compound  space group  system  method  remark  result
ZrNiSi  Imm2, orthorhombic  (100) face, 7.8 Å thick layer  LDA  doubtful: it includes the strain energy of another functional's geometry  surface energy 2.59 J/m²
Mn₃FePdNi₅  Pmm2, orthorhombic  -  r²SCAN  doubtful: it relaxed to a cell whose proportions differ from the given one's by over 8%  density of states within about 0.4 eV of the Fermi level 0.658 states/eV per atom; spin polarisation near the Fermi level -48.62 %; shear modulus (Hill average) 67.17 GPa; Young's modulus (Hill average) 177.5 GPa; highest zone-centre vibration of the computed cell 279.6 cm⁻¹; largest spin moment on one atom 3.771 μB
Mg₈Pd₂Ag₄SnSi  C2/m, monoclinic  -  PBEsol  -  volume 17.7 Å³ per atom
TaNi₂Al₂Ge  I4/mmm, tetragonal  -  r²SCAN  -  density of states within about 0.4 eV of the Fermi level 0.297 states/eV per atom
Ba₃YNb₂O₉  P-3m1, trigonal  neutral niobium vacancy defect (Vac_Nb), 30-atom supercell, referenced to the pure elements  SOGGA  doubtful: it includes the strain energy of another functional's geometry  defect formation energy 12.19 eV
SrPdSb  I41md  La substituting for Sr, 1 in 10  HSE06  -  density of states within about 0.4 eV of the Fermi level 0.347 states/eV per atom
CsReF6  R-3  -  M05-2X  doubtful  calculated widest gap near the Fermi level 6.045 eV
Y₆CoCu₅  Immm, orthorhombic  -  MACE-MPA-0 (machine-learned potential)  -  energy of formation -0.22 eV per atom
SnHgS₂  P-1, triclinic  -  PBEsol  -  bulk modulus 42 GPa
CaMg₂Zn₉  C2/m, monoclinic  (100) face, 8.5 Å thick layer  r²SCAN  -  work function 4.22 eV
TlAuI₆  C2/m, monoclinic  (100) face, 7.2 Å thick layer  PBEsol  -  surface energy 0.21 J/m²
LaLu3W6O24  P1  -  LDA  -  calculated band gap 3.56 eV
RuO2  P42/mnm  -  PBEsol+DMFT  -  largest lasting moment of a d shell in the paramagnet 0.680 μB; largest instantaneous moment of a d shell 1.671 μB
K6CdTe4  P63mc  neutral K vacancy (9-fold site), 44-atom cell, from the pure elements  r²SCAN  -  defect formation energy 2.83 eV
La₂AuGe  Fm-3m, cubic  (110) face, 7.9 Å thick layer  HSE06  doubtful: it includes the strain energy of another functional's geometry  surface energy 0.77 J/m²
Ti2As  P31m  Hf substituting for Ti (11-fold site), 1 in 18  r²SCAN  -  lattice constant a 6.812 Å; lattice constant c 3.610 Å; mean distance from the doped site to its 11 nearest neighbours 2.905 Å; change in volume per atom 0.955 %
Ga4PAs3  P-4m2  Ge substituting for P, 1 in 4  r2SCAN+D3(BJ)  -  substitution energy 1.59 eV
SrPdCuGe2  I-4m2  (100) surface, 8.6 Å film  BEEF-vdW  -  density of states within about 0.2 eV of the Fermi level 0.620 states/eV per atom
Nb₃N  Pnma, orthorhombic  niobium-site zirconium (Zr_Nb) (14-fold site), 1 in every 24 substituted  PBEsol  -  substitution energy -0.33 eV
beta-silicon nitride  -  silicon-site silver (Ag_Si), 1 in every 18 substituted  LDA  doubtful: it includes the strain energy of another functional's geometry  substitution energy 10.22 eV
Rb₂AgCl₇  C2/m, monoclinic  (100) face, 10.0 Å thick layer  HSE06  -  calculated band gap 1.81 eV
MgYPt₂Si₂  P-3m1, trigonal  (11-20) face, 4.2 Å thick layer  PBEsol  -  surface energy 1.50 J/m²
Cd₂OTe  I-42d, tetragonal  -  r²SCAN  -  lattice constant a 5.797 Å; lattice constant c 11.33 Å
Sr₃NiIrO₆  R-3c, rhombohedral  nickel-site indium (In_Ni), 1 in every 4 substituted  PBEsol  doubtful: the moment doesn't fit the electron count, so bands are partly filled on this k-mesh  density of states within about 0.4 eV of the Fermi level 0.512 states/eV per atom; spin polarisation near the Fermi level -0.77 %; net spin moment of the cell 3.546 μB; largest spin moment on one atom 1.289 μB